First-principles data

| Crystal | Case | Functional | Remark | Result |
|---|---|---|---|---|
| rearranged, otherwise clean β-Ga2O3(010) slab with HF adsorbed at an areal density of 7.3 nm⁻² | 1.37 nm² surface cell | r2SCAN+rVV10 | a rebuilt layer, which a real surface needn't reach | average Bader charge, before surface modification, on surface Ga atoms that receive 1 added F 1.92 e; mean QTAIM (Bader) atomic charge of surface Ga in the modified surface, 1 added F attached 2.03 e; mean d(Ga–O) of intact back bonds, pre-modification, surface Ga receiving 1 added F 1.953 Å; final mean length of surviving Ga–O back bonds at surface Ga coordinated by 1 added F 1.887 Å |
| initially bare amorphous HfO2, after adsorbing 7.5 HBr per nm² | 1.20 nm² cell | r2SCAN+rVV10 | a rebuilt layer, which a real surface needn't reach; one patch of a glass that a learned potential made | average Bader charge, before surface modification, on surface Hf atoms that receive 1 added Br 2.65 e; mean QTAIM (Bader) atomic charge of surface Hf in the modified surface, 1 added Br attached 2.66 e; mean d(Hf–O) of intact back bonds, pre-modification, surface Hf receiving 1 added Br 2.078 Å; final mean length of surviving Hf–O back bonds at surface Hf coordinated by 1 added Br 2.122 Å |
| AlN (10-10) surface, bare before adsorption, with 8.6 × 10¹⁴ Cl atoms/cm² adsorbed | 0.93 nm² surface cell | r2SCAN+rVV10 | a rebuilt layer, which a real surface needn't reach | average Bader charge, before surface modification, on surface Al atoms that receive 1 added Cl 2.45 e; mean QTAIM (Bader) atomic charge of surface Al in the modified surface, 1 added Cl attached 2.49 e; mean d(Al–N) of intact back bonds, pre-modification, surface Al receiving 1 added Cl 1.837 Å; final mean length of surviving Al–N back bonds at surface Al coordinated by 1 added Cl 1.892 Å |
| originally pristine α-quartz SiO2(0001) siloxane surface that has adsorbed 7.0 HF per square nanometer | 1.44 nm² surface cell | r2SCAN+rVV10 | a rebuilt layer, which a real surface needn't reach | average Bader charge before modification on lifted surface O bonded to 1 added H -1.67 e; mean Bader charge after the modification, lifted surface O bonded to 1 H of the added atoms -1.48 e; mean intact O–Si back-bond length prior to modification for a raised surface O atom that binds 1 added H 1.613 Å; ⟨d(O–Si)⟩ after modification (unbroken back bonds, lifted surface O bound to 1 added H) 1.617 Å |
| Cl-covered Cu(110) at a coverage of 16.7 Cl atoms/nm², starting from the clean surface | 0.72 nm² surface cell | r2SCAN+rVV10 | a rebuilt layer, which a real surface needn't reach | average Bader charge before modification on lifted surface Cu bonded to 3 added Cl -0.01 e; mean Bader charge after the modification, lifted surface Cu bonded to 3 Cl of the added atoms 0.64 e; mean length before the modification step of the back bonds to copper that remain intact, at a lifted surface copper atom bonded to 3 of the added chlorine atoms 2.458 Å; post-modification mean bond distance of intact back bonds to Cu for lifted surface Cu coordinated by 3 added Cl 2.643 Å |
| initially bare amorphous Al2O3, after adsorbing 9.9 HCl per nm² | 1.11 nm² cell | r2SCAN+rVV10 | a rebuilt layer, which a real surface needn't reach; one patch of a glass that a learned potential made | average Bader charge, before surface modification, on surface Al atoms that receive 1 added Cl 2.58 e; mean QTAIM (Bader) atomic charge of surface Al in the modified surface, 1 added Cl attached 2.56 e; mean d(Al–O) of intact back bonds, pre-modification, surface Al receiving 1 added Cl 1.745 Å; final mean length of surviving Al–O back bonds at surface Al coordinated by 1 added Cl 1.768 Å |
| initially clean amorphous InGaZnO4 with 7.7 O atoms per nm² each replaced by 2 Cl | 1.16 nm² surface cell | r2SCAN+rVV10 | a rebuilt layer, which a real surface needn't reach; one patch of a glass that a learned potential made | average Bader charge before modification on lifted surface In bonded to 4 added Cl 1.84 e; mean Bader charge after the modification, lifted surface In bonded to 4 Cl of the added atoms 1.66 e |
| Si(111):H with one H on every top-layer Si atom, plus 3.5 adsorbed H per nm² | 1.15 nm² surface cell | r2SCAN+rVV10 | a rebuilt layer, which a real surface needn't reach | average Bader charge, before surface modification, on surface Si atoms that receive 1 added H 0.34 e; mean QTAIM (Bader) atomic charge of surface Si in the modified surface, 1 added H attached 0.96 e; average backbond length to Si before the modification for surface Si bound to 1 of the added H (intact backbonds only) 2.351 Å; average backbond length to Si after the modification for surface Si bound to 1 of the added H (intact backbonds only) 2.336 Å |
| NiAl (110) surface, bare before adsorption, with 1.1 × 10¹⁴ H atoms/cm² adsorbed | 0.92 nm² surface cell | r2SCAN+rVV10 | - | average Bader charge, before surface modification, on surface Ni atoms that receive 1 added H -1.81 e; mean QTAIM (Bader) atomic charge of surface Ni in the modified surface, 1 added H attached -1.49 e; mean d(Ni–Al) of intact back bonds, pre-modification, surface Ni receiving 1 added H 2.448 Å; final mean length of surviving Ni–Al back bonds at surface Ni coordinated by 1 added H 2.475 Å |
| initially bare MgO(100), after adsorbing 8.5 HF per nm² | 1.41 nm² cell | r2SCAN+rVV10 | a rebuilt layer, which a real surface needn't reach | average Bader charge, before surface modification, on surface Mg atoms that receive 1 added F 1.74 e; mean QTAIM (Bader) atomic charge of surface Mg in the modified surface, 1 added F attached 1.75 e; mean d(Mg–O) of intact back bonds, pre-modification, surface Mg receiving 1 added F 2.098 Å; final mean length of surviving Mg–O back bonds at surface Mg coordinated by 1 added F 2.104 Å |